DFT results

[r2SCAN ΔSCF] amorphous indium-gallium oxide (1:1 In:Ga), nearest metal to an H on metal at an O vacancy holding one H (charge -1; with two electrons trapped on metals) (remark: not checked against measurements; a learned potential made the glass; some sites may ionize in a larger cell; some sites aren't minima in HSE06; some sites include a lasting rearrangement of the glass; most sites are probably less stable than at charge +1): site-to-site variation (1σ) in the Ga 2p core-level shift across the 18 sites where the atom in question is Ga = 0.33 eV